First-principles data

DFT-PBEsol predicts that Na3LiZr2Se6 (C2/m) has an εs of 37.

DFT-r2SCAN gives Au2Ga2SSe3 (C2) an εs of 11.

DFT-PBEsol gives Ba2Cu3AgO4 (C2/m) (+2% [010] uniaxial strain) an εs of 18.

r2SCAN+D3(BJ)-ATM predicts that aluminum tetraoxycarbide (Cmc2_1) ((001) plane strained biaxially by +1%, remaining dimensions unchanged) has an εs of 6.

r2SCAN+D4 gives hexagonal InGaO3 (P63/mmc) (-2.25% uniaxial strain along [11-20]) an εs of 11.

DFT-r2SCAN predicts that Mg2Zn2S3Te (Amm2) (-3.6% [010] uniaxial strain, lateral dimensions fixed) has an εs of 8.

DFT-PBEsol gives Ca3PCl3 (Cmmm) an εs of 10.

DFT-r2SCAN predicts that SrCa4CdSe6 (C2/m) has an εs of 16.

DFT-r2SCAN predicts that hexagonal yttrium oxide (P-3m1) has an εs of 19. When Y2O3 (cubic, Ia-3) is measured, the static permittivity is 15.

DFT-r2SCAN predicts that SrMg2TeO6 (R-3) (under 7.5 GPa pressure) has an εs of 11.

DFT-PBEsol gives AlIn4P4Sb (P1) (remark: doubtful) an εs of 15.

DFT-PBEsol predicts that SbAsN6 (R3) (+1.5% uniaxial strain along [11-20], other dimensions held) (remark: doubtful) has an εs of 16.

DFT-PBEsol predicts that strontium metaniobate (Pbam) has an εs of 53. When SrNb2O6 (P21/c) is measured, the static permittivity is 20.1 (ceramic, at 6.5 GHz).

DFT-PBEsol gives RbClF (I4/mmm) an εs of 9.

DFT-r2SCAN predicts that LiCd2GaTe4 (I-42m) (under 1.5 GPa pressure) has an εs of 10.

GAM gives LiIrSe2 (P-3m1) (remark: doubtful) an εs of 22.

DFT-PBEsol gives KLiCdSe2 (P3m1) (remark: doubtful) an εs of 9.

DFT-r2SCAN predicts that TiGeN2O (Cc) has an εs of 9.

DFT-PBEsol predicts that K3RbGe2As4 (Cm) (remark: doubtful) has an εs of 12.

DFT-r2SCAN gives Ag2MgGeTe4 (I-4) (remark: doubtful) an εs of 12.

DFT-PBEsol predicts that coesite (silica) ((010) plane strained biaxially by +1%, remaining dimensions unchanged) has an εs of 5. In the lab, unstrained SiO2 (amorphous, fused silica) shows a static permittivity of 3.78.

DFT-PBEsol gives Sr2Ag2SeTeF2 (P4mm) (remark: doubtful) an εs of 15.

DFT-PBEsol gives NaCa2CsCl6 (R3) an εs of 8.

DFT-r2SCAN predicts that Be2SnSiP4 (I-4) has an εs of 11.